First-principles data

Ti2Sn (space group P63/mmc), +3% biaxial strain in the (0001) plane / HSE12 / total energy per atom referenced to zero strain: 31.33 meV atom⁻¹ / mean in-plane stress σ∥ (positive = tensile): 8.861 GPa
Cu2Ni (space group Cmcm) / GGA-PBEsol / atomic volume: 11.0 Å3/atom
rhombohedral MgBe2Zn2Te5 (space group No. 160) / GGA-PBEsol (remark: doubtful) / conduction-band effective mass: 0.14 mₑ
trigonal BeZn5S4Te2 (space group No. 156) / HSE12s / computed bandgap: 1.36 eV
rhombohedral RaGa2Br6 (space group No. 146) / PET-MAD-S 1.6+D3(BJ) (machine-learned potential) (remark: without LO-TO splitting) / top zone-centre optical mode: 308 1/cm
hexagonal KTaSe2 (space group No. 187) / GGA-PBEsol (remark: without LO-TO splitting) / top zone-centre optical mode: 268 1/cm
orthorhombic Fr2Mn2BrCl5 (space group No. 38), uniaxial [100] strain of +2.4%, laterally clamped / r2SCAN+rVV10 (remark: not the ground state) / net magnetic moment μ: 1.00 Bohr magnetons per atom
Nb2CrFe (space group Fm-3m) / GGA-PBEsol / bulk elastic modulus: 231 GPa
cubic Rb3SO4F (space group No. 215) / GGA-PBEsol / conduction-band effective mass: 0.49 mₑ
Mg2Y (space group I4/mmm) / optB88-vdW / elastic constant C13: 29.81 GPa / elastic constant C33: 46.97 GPa / elastic constant C44: 38.46 GPa / Voigt-Reuss-Hill Poisson ratio ν_VRH: 0.240 / isotropic aggregate VP: 4.752 km s⁻¹ / aggregate shear-wave velocity VS: 2.779 km s⁻¹
D023 Pd3In, under biaxial strain of +2% in the (100) plane / MS2 / total energy per atom referenced to zero strain: 6.147 meV atom⁻¹ / mean in-plane stress σ∥ (positive = tensile): 3.279 GPa
hexagonal-diamond Ge (space group No. 194), under biaxial strain of -1.2% in the (11-20) plane / vdW-DF3-opt2 / min. optical phonon freq. at Γ (imag. as negative): 26.03 1/cm
tetragonal B2PAs (space group No. 122), under biaxial strain of +0.8% in the (100) plane / r²SCAN / computed lowest direct bandgap: 1.595 eV
cubic MnCo (space group No. 221), under biaxial strain of +2.4% in the (110) plane / PBEsol+DMFT / largest screened d-shell local moment in the paramagnetic phase: 3.316 μB / highest instantaneous on-site magnetic moment of the d electrons: 3.529 μB
orthorhombic HfCoZn (space group No. 63) / r²SCAN / distance from zinc to the furthest atom in its first coordination sphere: 2.513 Å
trigonal AsSeCl (space group No. 156), under biaxial strain of -1.5% in the (0001) plane / LDA (remark: without LO-TO splitting) / top zone-centre optical mode: 290 1/cm
Ta6CN5 (space group P-31m) / SCAN+rVV10 / density of states within about 0.4 eV of the Fermi energy: 0.251 states/eV per atom
monoclinic AlNbO4, uniaxial [010] strain of +3%, laterally clamped / HSE / computed lowest direct bandgap: 5.244 eV
monoclinic YLuH4S4Cl2 (space group No. 6) / r2SCAN+rVV10 / computed bandgap: 2.55 eV
B7N4P3 (space group I-4m2) / HSE / computed bandgap: 1.62 eV
tetragonal CdSiN2 (space group No. 122), under biaxial strain of -2.4% in the (001) plane / r²SCAN / atomic volume: 11.6 Å3/atom
ZnSe (space group P63/mmc) / HSE (remark: doubtful) / computed lowest direct bandgap: 1.741 eV; vs experiment: ZnSe (F-43m): band gap 2.7 eV (bulk)
monoclinic BaCu2Ga (space group No. 12) / r²SCAN / atomic volume: 22.4 Å3/atom
tetragonal HfTiIr2Cu2Ga2 (space group No. 115) / GGA-PBEsol / ΔEf: -0.51 eV/atom
hexagonal TiZrSnC (space group No. 186) / SOGGA / ΔEf: -0.85 eV/atom
tetragonal Lu4Cu4O4SSe3 (space group No. 99) / PET-OMAD-S (machine-learned potential) (remark: doubtful: it relaxed to a cell whose proportions differ from the given one's by over 8%; without LO-TO splitting) / top zone-centre optical mode: 552 1/cm
hexagonal RbYS2 (space group No. 194), under biaxial strain of +0.75% in the (10-10) plane / GGA-PBEsol / total energy per atom referenced to zero strain: 0.852 meV atom⁻¹ / mean in-plane stress σ∥ (positive = tensile): 0.683 GPa
orthorhombic Mg2Zn2STe3 (space group No. 25), +1% strain applied along the [100] axis / r²SCAN / atomic volume: 28.5 Å3/atom
trigonal Ta2NbWC2 (space group No. 156) / GGA-PBEsol / bulk elastic modulus: 277 GPa
trigonal CaScCu2Pb2 (space group No. 164), under biaxial strain of +1% in the (0001) plane / HSE / density of states within about 0.2 eV of the Fermi energy: 0.339 states/eV per atom / mean in-plane stress σ∥ (positive = tensile): 1.498 GPa
orthorhombic MnCoPtNi (space group No. 47), under biaxial strain of -0.75% in the (001) plane / optB86b-vdW / atomic volume: 12.0 Å3/atom
orthorhombic Al4PAsSb2 (space group No. 38) / GGA-PBEsol (remark: doubtful) / εs: 12.6